Computed values

[r²SCAN+rVV10] Ba2RhGe (R3m): ΔEf = -0.55 eV/atom
[r²SCAN+rVV10 with HSE06 band edges] C13H20N2O (P-1), fluorine atom occupying an oxygen lattice site: (+1/0) defect level above the top of the valence band = 1.77 eV, (+1/0) defect level below the bottom of the conduction band = 3.52 eV, (0/-1) defect level above the top of the valence band = 3.44 eV, (0/-1) defect level below the bottom of the conduction band = 1.84 eV